Within LDA, C8H20Cu2I2N4S4 (No. 2) (pressurized to 0.5 GPa) (remark: doubtful) is found to have a direction-averaged hole mass mh (harmonic mean) of 5.491 m_e.

CdHg2Zn2S5 (No. 20) was studied in PBEsol, where its direction-averaged hole mass mh (harmonic mean) equals 0.196 m_e.

In2S3 (No. 8) was studied in GLLB-SC (remark: doubtful), where its direction-averaged hole mass mh (harmonic mean) equals 1.581 m_e.

Within PBEsol, Na2HgMnCl6 (No. 146) (remark: doubtful) is found to have a direction-averaged hole mass mh (harmonic mean) of 1.200 m_e.

Within TPSS, Ga3Al2As5 (No. 119) (+3% uniaxial deformation along [100], cell otherwise fixed) is found to have a direction-averaged hole mass mh (harmonic mean) of 0.145 m_e, an elastic strain energy of 7.799 meV per atom and a uniaxial normal stress (compression negative) of 3.579 GPa.

Within AK13, In2Ga5P5Sb2 (No. 160) is found to have a direction-averaged hole mass mh (harmonic mean) of 0.216 m_e.

Within rSCAN, Ge8H26Al2N4 (P-1) is found to have a direction-averaged hole mass mh (harmonic mean) of 2.547 m_e.

Within r2SCAN+D3(BJ), TiPt2S2Se4 (No. 8) is found to have a direction-averaged hole mass mh (harmonic mean) of 0.614 m_e.

Li2HgSiS2Se2 (No. 42) was studied in r2SCAN+D3(BJ) (remark: doubtful), where its direction-averaged hole mass mh (harmonic mean) equals 1.014 m_e.

Within r2SCAN, LaAsS4 (No. 88) is found to have a direction-averaged hole mass mh (harmonic mean) of 0.963 m_e, a shear modulus (VRH average) of 21.94 GPa, an aggregate Young's modulus Y (VRH) of 59.00 GPa, a second-order elastic constant C11 of 101.5 GPa and a second-order elastic constant C12 of 57.84 GPa.

V2O5 (Pbam) (+4.5% shear strain between [010] and [001]) was studied in r2SCAN (remark: doubtful), where its direction-averaged hole mass mh (harmonic mean) equals 2.318 m_e.

Y2Sc2InN5 (No. 12) was studied in r2SCAN, where its direction-averaged hole mass mh (harmonic mean) equals 0.520 m_e, its median energy of optical transitions equals 5.564 eV and its relative energy E_rel (reference: Imm2 ordering) equals -5.943 meV per atom.

Within LDA, Sr2AsBr (R-3m) (on the lattice of Sr2AsCl) is found to have a direction-averaged hole mass mh (harmonic mean) of 0.511 m_e.

In4TeS3 (No. 4) was studied in r2SCAN, where its direction-averaged hole mass mh (harmonic mean) equals 0.701 m_e and its relative energy E_rel (reference: Pm ordering) equals 0.071 meV per atom.

In6Al3GaP10 (No. 6) (biaxial ε∥ = -3%, (100) plane) was studied in PBEsol, where its direction-averaged hole mass mh (harmonic mean) equals 0.227 m_e, its elastic strain energy equals 20.56 meV per atom and its mean biaxial stress (tension positive) equals -4.788 GPa.

C32H22O2 (No. 14) was studied in rVV10 (remark: doubtful: the cell isn't fully relaxed), where its direction-averaged hole mass mh (harmonic mean) equals 0.786 m_e.

Within MS-B86bl, ZnSc2SnO6 (No. 146) is found to have a direction-averaged hole mass mh (harmonic mean) of 1.972 m_e.

K2NiF4-type Ca2SiO4 (No. 139) (pressurized to 8 GPa) was studied in r2SCAN, where its direction-averaged hole mass mh (harmonic mean) equals 1.056 m_e.

Sn2Ta2O7 (No. 12) (biaxial ε∥ = +1%, (001) plane) was studied in PBEsol, where its direction-averaged hole mass mh (harmonic mean) equals 0.866 m_e, its elastic strain energy equals 1.267 meV per atom and its mean biaxial stress (tension positive) equals 1.669 GPa.

Within LDA, CsCl-type BaS (pressurized to 1.5 GPa) (remark: doubtful) is found to have a direction-averaged hole mass mh (harmonic mean) of 0.431 m_e.

Within rMS-RPBEl, CdIn2SiO6 (No. 146) (uniaxial strain ε = +3% along [0001]) (remark: doubtful) is found to have a direction-averaged hole mass mh (harmonic mean) of 2.314 m_e.

Within PBEsol, LuTaO4 (No. 36) (uniaxial strain ε = +1% along [001]) is found to have a direction-averaged hole mass mh (harmonic mean) of 1.885 m_e, an elastic strain energy of 0.738 meV per atom and a uniaxial normal stress (compression negative) of 2.104 GPa.

AlGa3S4Br4 (No. 8) (with the lattice vectors of AlGa3S4I4) was studied in rVV10, where its direction-averaged hole mass mh (harmonic mean) equals 1.578 m_e.

Mg6Te5Se (No. 12) (-3.6% uniaxial deformation along [010], cell otherwise fixed) was studied in LAK, where its direction-averaged hole mass mh (harmonic mean) equals 0.375 m_e, its elastic strain energy equals 10.79 meV per atom and its uniaxial normal stress (compression negative) equals -3.864 GPa.

Within r2SCAN, CSe2 (No. 167) (pressurized to 1 GPa) is found to have a direction-averaged hole mass mh (harmonic mean) of 1.494 m_e and a median energy of optical transitions of 3.683 eV.

Within HSE06+D3, TiCl2 (Fmm2) (+0.5% biaxial strain in the (010) plane) (remark: doubtful) is found to have a direction-averaged hole mass mh (harmonic mean) of 0.653 m_e.

SrPbW2Se8 (No. 82) was studied in r2SCAN+rVV10, where its direction-averaged hole mass mh (harmonic mean) equals 1.026 m_e.

CaSc2SiO6 (Cc) (on the lattice of CaAl2SiO6) was studied in r2SCAN (remark: doubtful), where its direction-averaged hole mass mh (harmonic mean) equals 2.197 m_e.

C10H20MgO12 (No. 2) (pressurized to 1.5 GPa) was studied in r2SCAN, where its direction-averaged hole mass mh (harmonic mean) equals 3.880 m_e.

Within r2SCAN, HP-Bi2O3 (No. 159) is found to have a direction-averaged hole mass mh (harmonic mean) of 1.107 m_e.

Within r2SCAN, Sr2Nb2O7 (C2/m) is found to have a direction-averaged hole mass mh (harmonic mean) of 1.981 m_e, a shear modulus (VRH average) of 21.93 GPa, an aggregate Young's modulus Y (VRH) of 60.34 GPa, a νH of 0.376 and a vL (polycrystal) of 5.259 km/s.

Sn2BiNbO6 (No. 146) (uniaxial strain ε = +3% along [11-20]) was studied in r2SCAN+rVV10, where its direction-averaged hole mass mh (harmonic mean) equals 0.617 m_e, its elastic strain energy equals 5.302 meV per atom and its uniaxial normal stress (compression negative) equals 3.377 GPa.